Q: What does HSE12 give for a (001)-oriented film of intermetallic TaNb$_2$ (about 10 Å thick, with Ni for the outermost Nb)?
A: The work function is 4.59 eV.

Task: estimate the HSE06 result for a neutral native chromium interstitial (Cr$_{\mathrm{i}}$) in chromium aluminum selenide CrAlSe$_3$ in Cmc2$_1$, #36 (30-atom cell, from the pure elements) (remark: doubtful: it includes the strain energy of another functional's geometry).
Answer: E$_f$ 0.41 eV

Q: What does r2SCAN+rVV10 give for an iodine-on-tellurium substitution (I$_{\mathrm{Te}}$) (site 4 of 6) in Ge$_3$Bi$_2$Te$_6$ in Cm, #8 (1 in 18)?
A: The energy of substitution is 0.16 eV.

Task: estimate the r2SCAN result for SnSTe in Imma, #74.
Answer: density of electronic states g(E) within roughly 0.4 eV on either side of the Fermi level 0.201 states/eV per atom

Q: What does r2SCAN give for the (010) surface of Co2Pt2NiAl in C2/m (5.5 Å film)?
A: The calculated band-gap energy is 0.00 eV.

Task: estimate the HSE06 result for Al$_2$InNAs$_2$(010) surface in Cm, #8 (5.6 Å film).
Answer: calculated band-gap energy 1.27 eV

Task: estimate the r2SCAN result for a germanium-on-silicon substitution (Ge$_{\mathrm{Si}}$) (next to 6 Ni, 1 Ru and 6 Si) in ruthenium nickel silicide RuNi$_3$Si$_4$ in R3, #146 (1 in 16).
Answer: energy of substitution 0.74 eV

Task: estimate the HISS result for La$_2$SrS$_2$F$_4$(100) surface in I4/mmm, #139 (8.0 Å film).
Answer: calculated minimum direct band gap 4.049 eV

Task: estimate the r2SCAN result for a tellurium-on-selenium substitution (Te$_{\mathrm{Se}}$) (site 5 of 5) in Zn$_5$MgSSe$_5$ in Pm, #6 (1 in 10).
Answer: a 6.995 Å, unit cell dimension b 4.030 Å, lattice constant c 9.875 Å, average nearest-neighbor distance at the 4-coordinate dopant site 2.584 Å and ΔV/V (per-atom volumes) 2.047 %

Task: estimate the LDA result for intermetallic CaAg$_2$Ga(10-10) surface in R-3m, #166 (7.8 Å film).
Answer: density of electronic states g(E) within roughly 0.2 eV on either side of the Fermi level 0.570 states/eV per atom

Q: What does r2SCAN give for W substituting for Ta (site 2 of 2) in ZrTa4C5 in I4/mmm (1 in 20)?
A: The a is 3.186 Å, the lattice constant c is 22.50 Å, the average nearest-neighbor distance at the 6-coordinate dopant site is 2.249 Å and the ΔV/V (per-atom volumes) is -0.199 %.

Q: What does r2SCAN give for a neutral oxygen vacancy defect (Vac$_{\mathrm{O}}$) (next to 1 Co) in MnCoLaSr$_2$O$_7$ in I4mm, #107 (48-atom cell)?
A: The density of electronic states g(E) within roughly 0.4 eV on either side of the Fermi level is 0.141 states/eV per atom, the spin polarization P close to the Fermi level is 6.03 % and the maximum spin magnetic moment on a single atom is 2.809 Bohr magnetons.